At the PBEsol level, a neutral La vacancy defect (VLa) (10-fold site) in La8Ge5Bi in I-4 (28 atoms per supercell, pure elements as reference) shows a ΔEf of 2.7 eV.
At the N12 level, ordered Zr0.5Hf0.5O2 in I41/a shows a c44 of 19.82 GPa and a Poisson's ratio from the Hill-averaged bulk and shear moduli of 0.355.
According to mBEEF, a neutral La vacancy defect (VLa) (next to 4 Ge and 2 I) in La6Ge3I5 in P-1 (supercell of 28 atoms) has a density of states N(E) averaged over approximately EF ± 0.4 eV of 0.329 states/eV per atom.
According to HSE06, an Ir atom occupying a Zn lattice site (IrZn) in wurtzite-stannite ZnCu2GeS4 in Pmn21 (sublattice concentration 1/4) has a lattice parameter a of 7.468 Å, a b-axis lattice constant of 6.434 Å, a c-axis length of 6.255 Å, a mean distance between the dopant and its 4 nearest neighbours of 2.326 Å and a per-atom volume change ΔV/V0 of -0.828 %.
According to rVV10, Cr2TiTe2S4 in Cm has a density of states N(E) averaged over approximately EF ± 0.4 eV of 0.493 states/eV per atom, an electron spin polarization in an energy window around EF of 56.62 %, a largest atomic spin magnetic moment of 2.516 μB and a mixing enthalpy with respect to C2/m TiCr2Te6 and C2/m TiCr2S6 of -11.06 meV per atom.
At the PBEsol level, a Na-for-Co substitution in dicobalt boride (Co<sub>2</sub>B) in I4/mcm, No. 140 (1 in 16) shows a density of states N(E) averaged over approximately EF ± 0.4 eV of 0.987 states/eV per atom, an electron spin polarization in an energy window around EF of -43.51 %, a total spin moment ms of the cell of 12.73 μB and a largest atomic spin magnetic moment of 1.219 μB.
At the HSE06 level, a sheet of PtTa2S2Se4 shows a density of states N(E) averaged over approximately EF ± 0.4 eV of 0.091 states/eV per atom.
According to HSE06, the (100) surface of CaFeNiAs2 in I-4m2 (6.0 Å film) (remark: not the ground state) has a density of states N(E) averaged over approximately EF ± 0.2 eV of 0.288 states/eV per atom, an electron spin polarization in an energy window around EF of 32.42 % and a largest atomic spin magnetic moment of 3.171 μB.